First-principles data

V_O near the orthorhombic Hf0.5Zr0.5O2(100)/amorphous SiO2 interface (5.0 Å into the amorphous SiO2 from interface 1, total charge 0, reaction: Si-Si + HF → Si-F + H-Si) was studied in r2SCAN (remark: one path at one site in one model; may include a change elsewhere in the stack; not checked against measurements), where its E_IS relative to neutral site + HF(g) equals -0.42 eV, its transition-state energy relative to the isolated neutral site and gas-phase HF equals 0.84 eV and its final-state energy relative to the isolated neutral site and gas-phase HF equals -2.23 eV.

Within HSE06, an O vacancy close to the interface of polar 4H-SiC surfaces with nitrided SiO2 (2.1 Å into the amorphous SiO2 from interface 1, the Si face, (0001), of 4H-SiC against nitrided SiO2, total charge 0, reaction: Si-Si + HF → Si-F + H-Si) (remark: one path at one site in one model; an end point may not be fully relaxed; not checked against measurements) is found to have an E_IS relative to neutral site + HF(g) of -0.25 eV, a transition-state energy relative to the isolated neutral site and gas-phase HF of 0.72 eV and a final-state energy relative to the isolated neutral site and gas-phase HF of -2.59 eV.

a regular Al-O bond near the interface of Al2O3-covered GaN(0001) (1.1 Å into the amorphous Al2O3 from interface 2, the N face, (000-1), of GaN against Al2O3, total charge 0, reaction: among the atoms of Al-O + HF, a step that breaks Al-O and O-H and forms Al-O and O-H) was studied in HSE06 (remark: one path at one site in one model; not checked against measurements), where its E_IS relative to neutral site + HF(g) equals 0.06 eV and its final-state energy relative to the isolated neutral site and gas-phase HF equals 0.44 eV.

the oxygen vacancy near the interface between a HfO2/SiO2 stack and Si0.5Ge0.5(001) strained to the silicon lattice (0.3 Å into the Si0.5Ge0.5 from interface 1, the upper (001) face of Si0.5Ge0.5 against SiO2, total charge 0, reaction: Si-Si + HF → Si-F + H-Si) was studied in RPBE (remark: one path at one site in one model; an end point may not be fully relaxed; the path dips below its start; not checked against measurements), where its E_IS relative to neutral site + HF(g) equals 1.00 eV.

Within RPBE, a regular Hf-O bond near the interface of HfO2/nitrided SiO2 on Si(001) (1.1 Å into the amorphous SiO2 from interface 2, the first interface of SiO2 with HfO2, total charge 0, reaction: Hf-O + HF → Hf-F + H-O) (remark: one path at one site in one model; may include a change elsewhere in the stack; not checked against measurements) is found to have an E_IS relative to neutral site + HF(g) of 0.12 eV.